| Compound | Space group | Case | Method | Mean width of the phonons, as a share of their frequency, at 300 K by the Boltzmann equation in r2SCAN+U [%] |
|---|---|---|---|---|
| Ag3VO4 | C2/c | temperature: 300 | Boltzmann equation in r2SCAN+U | 10.03 |
| Cs2MnO4 | Pnma | temperature: 300 | Boltzmann equation in r2SCAN+U | 35.44 |